DFT-r2SCAN run on Ca2Pt [Pnma], (112) surface finished: surface energy per unit area = 0.7 J/m²
DFT-r2SCAN run on CdAsP [I212121], (010) surface finished: surface energy per unit area = 0.6 J/m²
DFT-r2SCAN run on Zn₂HgSi₃As₆ [I2₁2₁2₁], (301) surface finished: surface energy per unit area = 0.7 J/m²
r2SCAN+rVV10 run on ZnAgTlSiS₄ [I-4], (112) surface finished: surface energy per unit area = 0.5 J/m²
r2SCAN+rVV10 run on K₂SbOF₅ [P4nc], (100) surface finished: surface energy per unit area = 0.2 J/m²
DFT-r2SCAN run on Ta4C5 [I4/m], (100) surface finished: surface energy per unit area = 1.8 J/m²
DFT-r2SCAN run on A15 Zr3Au [Pm-3n], (221) surface finished: surface energy per unit area = 1.9 J/m²
DFT-r2SCAN run on Zn15Hf16OsO48 [R3], (11-20) surface (remark: may be polar) finished: surface energy per unit area = 1.6 J/m²
DFT-r2SCAN run on CaLuSi2 [P21/m], (10-2) surface finished: surface energy per unit area = 1.1 J/m²
DFT-r2SCAN run on TiRb₄O₄ [C2/c], (110) surface (remark: perhaps lowered by a distortion) finished: surface energy per unit area = 0.4 J/m²
DFT-r2SCAN run on BiSr₂BaBr₃ [P4/mmm], (001) surface finished: surface energy per unit area = 0.2 J/m²
r2SCAN+rVV10 run on PtRbCs₃Te [Pmn2₁], (001) surface finished: surface energy per unit area = 0.3 J/m²
DFT-r2SCAN run on TaHfSi [I4/mmm], (001) surface finished: surface energy per unit area = 2.1 J/m²
DFT-r2SCAN run on Al₂BiLaO₆ [Cmc2₁], (110) surface finished: surface energy per unit area = 1.2 J/m²
DFT-r2SCAN run on Cu₄AcBa [C2/m], (100) surface finished: surface energy per unit area = 0.7 J/m²
r2SCAN+rVV10 run on SnCaTe₂ [Cmcm], (010) surface finished: surface energy per unit area = 0.2 J/m²